First-principles data

r2SCAN+rVV10 predicts that AuScSe2 in R-3m has a minimum Au–Se interatomic distance of 2.40 Å and a minimum Sc–Se interatomic distance of 2.69 Å.

r²SCAN gives YCoRhGe2 in I-4m2 (remark: metallic, and in good metals electrons carry most of the heat) a ratio of bulk to shear moduli (K/G) of 2.18, a longitudinal sound velocity of 5.12 km s⁻¹, a shear sound velocity of 2.73 km s⁻¹, a Debye sound velocity v_D of 3.05 km s⁻¹, a T_D of 355 K and a theoretical minimum κ_L of 0.90 W/m·K.